Formula	Space group	Functional	Average volume per atom [Å³/atom]
HfCr2SiC4	P3m1	optPBE-vdW	12
CsNaZn2P2	P-3m1	PET-OMat-S (machine-learned potential)	25